With r2SCAN+rVV10 on r2SCAN geometries, we obtain for an additional titanium atom in the amorphous HfO₂ matrix (mean over cells' lowest sites) (remark: not checked against measurements; a learned potential made the glass; an electronic state is unsure) a (2+/3+) level relative to the valence band maximum of 2.99 eV. Calculations on Au_Si in zinc-blende Si₀.₅Ge₀.₅ (an ordered alloy, charge +1, spin 1, about C1 symmetry, nucleus: Si with 4 Ge at 2.39 to 2.40 Å, 3.96 Å from the atom with the most spin) with r2SCAN on HSE06 geometries (remark: the ground state is unsure) yield a spin density integrated over the atom's Voronoi cell of 0.037 electrons. With B3LYP-D4/C-PCM, we obtain for the second transition state in the aqueous cleavage of the Si-N bond of Si(OSiH3)(NH2)2-NHSiH3 (a cluster model of silicon oxynitride) by H2PO4⁻ (3 further explicit waters, etchant at 1 mol/L, associative path; at this point: H transfer) a d(Si–N) for the bond to the leaving group of 1.876 Å and a magnitude of the unstable-mode frequency of 746 cm^-1. Calculations on the reaction IrCl(CO)3* → IrCl(CO)2* + CO* on Al/Ir-terminated IrAl(110) precovered with 3.9 C2H5 per nm² (1.02 nm² cell) with harmonic transition-state theory on r2SCAN+rVV10//rev-vdW-DF2 (remark: the same calculation in rev-vdW-DF2 missed its lab check on clean surfaces' barriers; any barrier to entering the layer is left out; may be too fast, as any rise to the separated fragments isn't counted) yield a decadic logarithm of the reactive sticking coefficient at 300 °C in the absence of blocking by the layer of 0.0.